First-principles data

boron nitride (BN) (F-43m), V_B-H_i complex, charge 0, spin 1, about C3v symmetry, nucleus: B with 4 N at 1.51 to 1.58 Å, 1.51 Å from the atom with the most spin, mean of 3 alike / r2SCAN on HSE06 geometries (remark: in a test radical the isotropic part was over 25% off the all-electron value) / isotropic ¹¹B hyperfine coupling constant: -9.53 MHz / ¹¹B anisotropic hyperfine constant b (A∥ = a + 2b): 1.00 MHz